Compound & Symmetry & Case & measured & Theory & Remark & Result \\
\hline
La$_{2}$ScGa$_{2}$ & Immm & - & - & optB86b-vdW & - & density of states within about 0.2 eV of the Fermi level 1.102 states/eV per atom \\
Sr$_{2}$Ni$_{2}$GaGe & P4mm & - & - & r²SCAN-L & - & density of states within about 0.2 eV of the Fermi level 0.812 states/eV per atom \\
L12 FePd$_{3}$ & - & under 7.5 GPa & FePd3 (Cu3Au type, Pm-3m) at ambient pressure: ordered moment = 2.72 μB (for Fe, ordered state) & MS-PBEl & - & density of states within about 0.2 eV of the Fermi level 0.697 states/eV per atom; mean Fermi velocity 3.799 10⁵ m/s; spin polarisation near the Fermi level -41.90 %; largest spin moment on one atom 3.411 μB \\
ZrVSi & P4/nmm & - & - & HSE06 & - & density of states within about 0.2 eV of the Fermi level 0.353 states/eV per atom \\
Ta$_{2}$GaC & R3m & - & - & r²SCAN+rVV10 & - & density of states within about 0.2 eV of the Fermi level 0.324 states/eV per atom; mean Fermi velocity 5.897 10⁵ m/s \\
ordered ZrTa$_{0.5}$Nb$_{0.5}$Ge & Immm & (001)-plane biaxial strain: +1.5% & - & HISS & - & density of states within about 0.2 eV of the Fermi level 0.335 states/eV per atom; energy relative to the unstrained cell 8.831 meV/atom; mean in-plane stress, positive in tension 4.961 GPa \\
Ba$_{2}$TaMnO$_{6}$ & Fm$\bar{3}$m & - & - & PBEsol+U & not the ground state & density of states within about 0.2 eV of the Fermi level 0.148 states/eV per atom; spin polarisation near the Fermi level 100 %; largest spin moment on one atom 4.026 μB \\
ScPtZn$_{2}$ & Fm$\bar{3}$m & - & - & optB86b-vdW & - & density of states within about 0.2 eV of the Fermi level 0.361 states/eV per atom; mean Fermi velocity 6.444 10⁵ m/s \\
CdInBiSe & R3m & - & - & PBEsol & - & density of states within about 0.2 eV of the Fermi level 0.079 states/eV per atom \\
CuAl2-type Ta$_{2}$Ni & - & (100)-plane biaxial strain: +1% & - & r2SCAN & - & density of states within about 0.2 eV of the Fermi level 0.872 states/eV per atom; energy relative to the unstrained cell 3.498 meV/atom; mean in-plane stress, positive in tension 3.571 GPa \\
AgCu & Pm$\bar{3}$m & - & - & OFR2 & - & density of states within about 0.2 eV of the Fermi level 0.306 states/eV per atom \\
Ge5C3 & Cm & +1% biaxial strain in the (001) plane & - & r²SCAN+SOC & - & density of states within about 0.2 eV of the Fermi level 0.085 states/eV per atom \\